Simulation summary

| Crystal | Symmetry | System | Functional | Remark | Result |
|---|---|---|---|---|---|
| Rb$_2$NaLiTe$_2$ | P$\bar{4}$m2 | - | GW (G₀W₀@HSE06) | - | computed bandgap energy 3.94 eV |
| Ta$_5$Au | Cmmm | - | LDA (VWN) | - | N(E) within ~0.2 eV of E$_F$ 0.898 states/eV per atom |
| MoSiGe | P3$_2$12 | -0.75% biaxial strain in the (0001) plane | HSE06 | - | computed E$_g$ (direct) 1.033 eV; strain-induced change in total energy 1.985 meV/atom; average in-plane stress (tensile positive) -3.092 GPa |
| Li$_2$TeI$_6$ | P$\bar{3}$1m | - | optB88-vdW | - | lowest optical-branch frequency at the BZ center (negative for an imaginary mode) 47.93 1/cm |
| Mg$_2$Pt | I4/mcm | on the lattice of Mg2Ni | PBEsol | - | intrinsic resistivity at 300 K 8.1 micro-ohm cm |
| Y$_2$Sc$_3$N$_5$ | C2/m | - | HSE06 | - | lowest optical-branch frequency at the BZ center (negative for an imaginary mode) 143.4 1/cm |
| SrSiF$_6$ | Fm$\bar{3}$m | - | N12 | - | volume per atom 16.9 Å³ per atom |
| ordered Hf$_{0.5}$Zr$_{0.5}$Rh$_3$ | P4/mmm | - | PET-OMat-S (machine-learned potential) | - | lowest optical-branch frequency at the BZ center (negative for an imaginary mode) 106.9 1/cm |
| Sc$_2$N | P6$_3$mc | - | r2SCAN | - | length of lattice vector a 3.225 Å; length of lattice vector c 10.70 Å; D$_{calc}$ 3.581 g/cc; average nearest-neighbour interatomic distance 2.218 Å; minimum distance from N to its nearest neighbors 2.204 Å; distance from nitrogen to the furthest atom in its first coordination sphere 2.248 Å |
| InAgCu$_2$Sn$_8$ | I4/mmm | - | MACE-MPA-0 (machine-learned potential) | - | ΔE$_f$ 0.06 eV/atom |
| Sr$_3$Fe$_2$O$_5$ | Immm | at 6 GPa | r2SCAN | - | magnetization M 0.71 μ_B/atom |
| Ag2Al2SSe3 | C2 | - | OFR2 | - | reciprocal of the direction-averaged inverse hole effective mass 0.518 m_0 |
| In$_5$GaP$_6$ | C222 | - | PET-MAD-S 1.6 (machine-learned potential) | - | G$_{Hill}$ 33.49 GPa; E$_{VRH}$ 86.05 GPa; polycrystalline Poisson's ratio ν (Hill average) 0.285; hardness (Vickers, empirical estimate) 5.057 GPa; speed of sound (longitudinal, polycrystalline) 4.895 km s⁻¹; polycrystalline transverse sound velocity 2.686 km s⁻¹ |
| La2InSn | P4/mmm | - | PET-MAD-S 1.6 (machine-learned potential) | without LO-TO splitting | highest optical phonon frequency at Γ 117 1/cm |
| Sr$_2$NF | R$\bar{3}$m | - | PET-MAD-S 1.6 (machine-learned potential) | - | ΔE$_f$ -2.11 eV/atom |
| Hf4NbMoC6 | C2/m | - | PBEsol | - | computed bandgap energy 0.00 eV |